Calculated properties

At the DFT-PBEsol level, Mg3Ni2O6 (I4/mmm) shows an electronic density of states near the Fermi level (within about 0.4 eV) of 0.353 states/eV per atom, a near-EF spin polarization of 11.86 % and a largest atomic spin magnetic moment of 0.512 μ_B.

According to DFT-r2SCAN, Ca2Li8As3P (Pm) has an E_form of -1.0 eV atom⁻¹.

At the SG4 level, IrPt2Ni3Al6 (P4mm) (remark: doubtful: a reported test of magnetic order or of stability may not show what is said of it) shows an electronic density of states near the Fermi level (within about 0.4 eV) of 0.394 states/eV per atom.

According to DFT-PBEsol, gold replacing copper (Au(Cu)) in La2Ni3CuAs4 (P-4m2) (1 of 4 replaced) has a substitutional energy of 0.4 eV.

According to HSE12s, iodine replacing selenium (I(Se)) (site 2 of 2) in Y6Ge2SbSe3 (P-1) (1 of 12 replaced) has an electronic density of states near the Fermi level (within about 0.4 eV) of 0.209 states/eV per atom.

At the DFT-HSE06 level, strontium replacing potassium (Sr(K)) in KHgC2N2I (Cmcm) (1 of 6 replaced) shows a calculated width of the largest electronic gap close to EF of 2.997 eV and a calculated E_LUMO − E_HOMO of 0.000 eV.

According to DFT-PBEsol, BaCuAsS4 (I-4) (remark: doubtful) has a low-frequency dielectric constant of 12.

According to AM05, a neutral Ni-on-Co antisite in NbCo4Ni (F-43m) (24-atom cell, from the pure elements) (remark: doubtful: it includes the strain energy of another functional's geometry) has a formation enthalpy of -0.1 eV.

According to DFT-PBEsol, a neutral H interstitial in BaPbZr2O6 (Cm) (30-atom cell, from the pure elements) has a formation enthalpy of 1.3 eV.

According to TM, the (100) surface plane of alpha-cristobalite germanium(IV) oxide (thickness t = 12.5 Å) has a calculated VBM–CBM gap of 3.4 eV. When bulk GeO2 (rutile, P42/mnm) is measured, the band gap is 4.68 eV.

At the DFT-r2SCAN level, indium replacing tin (In(Sn)) in Pd9Ag2Sn (P4/mmm) (1 of 4 replaced) shows an electronic density of states near the Fermi level (within about 0.4 eV) of 0.798 states/eV per atom.

At the r2SCAN+SOC level, As substituting for Si (9-fold site) in Nb5Si3 (Fmmm) (1 in 12) (remark: doubtful: it includes the strain energy of another functional's geometry) shows a substitutional energy of 0.5 eV.

At the DFT-r2SCAN level, the neutral hafnium vacancy (V(Hf)) (site 1 of 2) in ScHf4N5 (R-3m) (30-atom supercell) shows an electronic density of states near the Fermi level (within about 0.4 eV) of 0.225 states/eV per atom.

At the HISS level, indium replacing magnesium (In(Mg)) (13-fold site) in Mg6RhAg (C2/m) (1 of 24 replaced) shows an electronic density of states near the Fermi level (within about 0.4 eV) of 0.252 states/eV per atom.

At the MACE-MPA-0 (machine-learned potential) level, the (100) surface plane of Sr2Cu2CoO2S2 (I4/mmm) (thickness t = 7.6 Å) shows an E_surf of 0.6 J/m².

At the BEEF-vdW level, a (101)-cut slab of RhAu4 (approx. thickness: 10 Å, orientation: {531} (parent cubic basis)) (remark: doubtful) shows an electronic density of states near the Fermi level (within about 0.2 eV) of 0.782 states/eV per atom.

At the HSE12s level, the (001) surface plane of Ta5NbMo6 (Immm) (thickness t = 13.5 Å) shows a calculated VBM–CBM gap of 0.0 eV.

At the DFT-PBEsol level, BaCuSe2 (P4/nmm) shows a compression modulus of 52 GPa.

According to DFT-PBEsol, the (010) surface plane of CoAu5In4 (Cm) (thickness t = 8.8 Å) has an E_vac − EF of 4.5 eV.

At the DFT-r2SCAN level, the neutral copper vacancy (V(Cu)) in RhCuZn6 (Pmm2) (32-atom supercell) shows a mean outward displacement of first-shell atoms from the defect site of -0.017 Å and a maximum atomic displacement in the host lattice of 0.097 Å.

According to SCAN+rVV10, the (010) surface plane of SrPb4Se5 (Immm) (thickness t = 12.2 Å) has an ionization energy of 4.6 eV.

At the DFT-PBEsol level, the neutral iron vacancy (V(Fe)) in Cu3FeSe4 (P-43m) (32-atom supercell, referenced to the pure elements) shows a formation enthalpy of 2.2 eV.

According to PBEsol+DMFT, the (111) surface plane of Rb2NbCl6 (Fm-3m) (thickness t = 5.7 Å) has a largest screened d-shell local moment in the paramagnetic phase of 0.929 μ_B and a max. instantaneous d moment of 1.591 μ_B.

According to PET-MAD-S 1.6 (machine-learned potential), the neutral rubidium vacancy (V(Rb)) in RbAuZnS2 (Cmme) (30-atom supercell, referenced to the pure elements) has a formation enthalpy of 2.7 eV.

At the MS-PBEl level, zinc replacing iron (Zn(Fe)) in WFeCo2 (P4/mmm) (1 of 8 replaced) shows an electronic density of states near the Fermi level (within about 0.4 eV) of 0.651 states/eV per atom.

At the DFT-PBEsol level, magnesium replacing manganese (Mg(Mn)) in tetragonal manganese mononitride (1 of 16 replaced) shows an electronic density of states near the Fermi level (within about 0.4 eV) of 0.514 states/eV per atom, a near-EF spin polarization of 0.32 %, a M_tot per cell of 4.279 μ_B and a largest atomic spin magnetic moment of 2.798 μ_B.

According to DFT-PBEsol, the (001) surface plane of perovskite CaNbO3 (thickness t = 10.9 Å) has an E_surf of 1.3 J/m².

According to DFT-HSE06, WSnTe4 (P1) has a calculated VBM–CBM gap of 0.0 eV.

According to DFT-HSE06, CsKZnSn (Ama2) has a calculated VBM–CBM gap of 1.0 eV.

At the r2SCAN-L level, rocksalt neptunium monotelluride shows a magnetization M of 2.2 Bohr magnetons per atom.

According to DFT-PBEsol, Cu substituting for Mn in Heusler Co2MnGa (Fm-3m) (1 in 8) has an electronic density of states near the Fermi level (within about 0.4 eV) of 0.757 states/eV per atom, a near-EF spin polarization of 32.66 %, a M_tot per cell of 31.16 μ_B and a largest atomic spin magnetic moment of 2.641 μ_B.

At the vdW-DF-C09 level, Sb substituting for Ta in LaTa4O12 (Im-3m) (1 in 8) shows an electronic density of states near the Fermi level (within about 0.4 eV) of 0.361 states/eV per atom.